{"formula": "bilayer of MoSiGeN4 (N-Ge-N-Mo-N-Si-N from the bottom) on MoSi2N4 sliding from AbBcBbA BaAcAaB to AbBcBbA CbBaBbC stacking", "case": "stacking sequence read from the bottom up, capital letters denote anions, lattice-matched by strain", "xc": "LDA", "remark": "not checked against measurements; the LDA lacks long-range dispersion", "interlayer binding energy (in AbBcBbA BaAcAaB stacking) [meV/Å²]": 11.97}
{"formula": "the reaction cyclo[CH(O)CHCHCHCH]* → (Cp)* + O* on Cu(111)", "xc": "harmonic transition-state theory on optB88-vdW//rev-vdW-DF2", "remark": "the same calculation in rev-vdW-DF2 missed its lab check on barriers", "log10 k_fwd (s⁻¹) at 200 °C": 9.8, "log10 k_fwd (s⁻¹) at 300 °C": 10.5, "log10 k_fwd (s⁻¹) at 400 °C": 11.0, "log10 kb (s⁻¹ per site, unit coverages) at 300 °C": 4.2}
{"formula": "In2O3(111) (bixbyite, clean surface)", "case": "surface In atom (bonded to 5 O, and to I of the adsorbate; 0.8 Å below the adsorbate-free surface's top heavy atom) beside reacted SiH2I2 (split into H2ISi (on O) and I (on In)), coverage = 0.56/nm2", "xc": "r2SCAN+rVV10", "remark": "other products may be lower", "In-O bond length (min) [Å]": 2.15, "maximum In–O bond length [Å]": 2.22, "indium–iodine bond distance to the adsorbate [Å]": 3.10}
{"formula": "atomic phosphorus on Pd(111)", "case": "P coverage 1.7 atoms/nm², lowest-energy site", "xc": "RPBE on rescaled rev-vdW-DF2 geometries", "remark": "the same calculation in rev-vdW-DF2 missed its lab check on pure metals", "binding energy of P to the surface with respect to gaseous PH3 minus 3/2 H2 (negative when exothermic) [eV]": -1.53}
{"formula": "reaction Ir(EtCp)(cod)* → Ir(cyclo[C(CHCH3)CHCHCHCH])(cod)* + H* on Ir(211) precovered with 7.7 CO per nm²", "case": "1.82 nm² cell, cod: 1,5-cyclooctadiene", "xc": "RPBE//rev-vdW-DF2", "remark": "the clean surface was searched harder than the layer; it binds differently on the clean surface", "transition-state energy relative to that on the clean surface, both referenced to the gas phase [eV]": 1.74}
{"formula": "gas-phase dissociative ionization e⁻ + Nb(O)HEt2 → Nb(O)HEt + C2H5⁺ + 2 e⁻", "xc": "PBE0-D3(BJ)//ωB97X-D3(BJ)", "remark": "not checked against measurements", "thermochemical threshold Eth(0 K) [eV]": 10.92}
{"formula": "the gas-phase reaction CH2CCHNH2 → CHCCHNH + H2", "xc": "CCSD(T)//PBE0-D3(BJ)", "remark": "not checked against measurements", "ΔH_298K of reaction [kJ mol⁻¹]": 112.7}
{"formula": "2H-WSe2", "case": "complex formed by substitutional O on the Se site and a vacant W site (O_Se–Va_W), 2H phase, experimental lattice parameters, -1 charge state, Cs symmetry", "xc": "HSE06", "remark": "the ground state's spin is unsure", "⟨d(O–W)⟩ over 2 W neighbors of the defect O [Å]": 1.942}